First-principles data

Crystal  Case  Theory  Remark  log10 of the relative uptake rate on W(110) versus Si3N4 at 150 °C  log10 of the relative uptake rate on W(110) versus Si3N4 at 250 °C  log10 of the relative uptake rate on W(110) versus Si3N4 at 350 °C
adsorbate-free W(110) against non-crystalline Si3N4 with 4.3 NH2 and 4.3 NH per square nanometre  initial uptake of bis(cyclopentadienyl)dihydridomolybdenum after the inhibitor acetylacetone (enol) (100 Pa; a layer with a one-molecule gap in each cell wherever it stays), gas-phase precursor at a pressure of 10 Pa  transition-state theory on rev-vdW-DF2//r2SCAN+rVV10 (no better than guessing on published processes)  this method missed its lab check on sticking probabilities; first steps on ideal surfaces, not a film's selectivity; one patch of a glass that a learned potential made; the slab has a lower form; this approach missed its lab check on selectivity; uptake on W(110) may be too high  21.3  18.3  16.2